Computed values

RPBE-D3//r2SCAN+rVV10 gives CoCp(CO)2 adsorbed on bare monoclinic HfO2(001) (coverage 0.95 per nm², intact) (remark: not checked against measurements; the surface is metastable, as it has a lower form; a bond of the surface opens) an adsorption energy, negative when adsorption is favourable of -0.93 eV. r2SCAN+rVV10//rev-vdW-DF2 gives Al(N(CH3)2)2(iPr-amd) adsorbed on Al-terminated NiAl(100) (iPr-amd: N,N'-diisopropylacetamidinate) (remark: the same calculation in rev-vdW-DF2 missed its lab check) a surface binding energy of the adsorbate, E_b (negative if bound) of -3.28 eV and a ΔE_f [Al(s), CH4(g), NH3(g), H2(g) reference] of 6.86 eV. rev-vdW-DF2 gives Mo(CH2CHCHCH2)3 on NH-precovered Mo(110) (9.1 NH/nm²) (simulation cell of 1.75 nm² in the surface plane) (remark: this method missed its lab check on clean surfaces; an adsorbed state may be short-lived; the layer has a lower arrangement that the search missed) a surface binding energy of the adsorbate, E_b (negative if bound) of -1.46 eV. optB88-vdW//rev-vdW-DF2 predicts that HCHO on PF3-precovered Ir(111) (2.9 PF3/nm²) (simulation cell of 1.03 nm² in the surface plane) (remark: the same calculation in rev-vdW-DF2 missed its lab check on clean surfaces) has a surface binding energy of the adsorbate, E_b (negative if bound) of -1.07 eV. rev-vdW-DF2 gives HCOOH adsorbed on Ru(0001) precovered with 1.9 (MeCp) per nm² (1.59 nm² cell) (remark: this method missed its lab check on clean surfaces) a surface binding energy of the adsorbate, E_b (negative if bound) of -0.81 eV. ωB97M-V//r2SCAN+rVV10 gives aniline adsorbed on fluorinated anatase TiO2(001), with 4.7 terminal F per nm² (coverage 0.78 per nm², intact) (remark: not checked against measurements; the real surface's reconstruction is left out) an adsorption energy, negative when adsorption is favourable of -1.42 eV. RPBE//rev-vdW-DF2 predicts that an adsorbed Cl atom on the mixed Co–Si termination of CoSi(100) in the presence of preadsorbed I (5.1 atoms nm⁻²) (simulation cell of 1.17 nm² in the surface plane) (remark: the same calculation in rev-vdW-DF2 missed its lab check on clean surfaces; the layer rearranges into a higher form than its reference, and a lower one may exist; the search may have missed a lower arrangement of the layer) has a surface binding energy of the adsorbate, E_b (negative if bound) of -1.71 eV and a shift in adsorption energy vs. the clean surface (positive if weaker) of 1.30 eV. rev-vdW-DF2 predicts that Si2Cl6 adsorbed on Si-terminated C54-TiSi2(111) precovered with 8.8 CH3 per nm² (1.36 nm² cell) (remark: this method missed its lab check on clean surfaces; the surface itself rearranges; may include a further rebuilding of the surface) has a surface binding energy of the adsorbate, E_b (negative if bound) of -0.43 eV and a shift in adsorption energy vs. the clean surface (positive if weaker) of 0.06 eV.